Crystal	Space group	System	measured	Functional	Spectral reflectance at 589 nm [%]	589 nm refractive index	Extinction coefficient k at 589 nm	193 nm refractive index	Extinction coefficient k at 193 nm
ZrRuSi	P6̄2m	-	-	r2SCAN meta-GGA	54.00	4.288	3.054	1.772	1.797
WC-type ruthenium monoboride	-	at a pressure of 1.5 GPa	-	r2SCAN meta-GGA	43.05	3.365	2.141	2.391	2.092
Au	Fm-3m	+1.5% biaxial strain in the (111) plane	unstrained Au (Fm-3m): refractive index = 0.2 (at 600 nm, interference layer reflectometry)	MVS	92.72	0.215	3.221	1.358	1.215
AgAl3	P63/mmc	-	-	r2SCAN meta-GGA	87.30	1.243	5.840	0.460	1.665
Pd₂Cu₂Sn	C2/m	+1% (001) biaxial strain	-	r2SCAN meta-GGA	57.82	1.611	2.909	1.541	1.732
Sn₅Ge₆C	P3m1	-	-	DFT (PBEsol)	43.91	4.037	1.849	0.702	2.228
AgSc₂AlO₅	P3m1	-	-	r²SCAN+rVV10	15.72	2.193	0.461	2.529	0.827
Mg₄IrPtAl₂	P6̄m2	-	-	LAK	46.07	3.128	2.482	1.305	1.770